Q: What does PBEsol give for monoclinic BiSrO3?
A: The formation energy per atom is -1.9 eV atom⁻¹.

Q: What does PBEsol give for Mg3Pt6HgGa2 (I4/mmm)?
A: The bulk modulus K is 165 GPa.

Q: What does r2SCAN give for Na2CaPd2 (I4/mmm)?
A: The calculated E_g is 0.0 eV.

Q: What does r2SCAN give for MoO3 (#161)?
A: The formation energy per atom is -2.1 eV atom⁻¹.
As measured, MoO3 (molybdite, Pnma) has a formation enthalpy of -745.2 kJ/mol (298 K).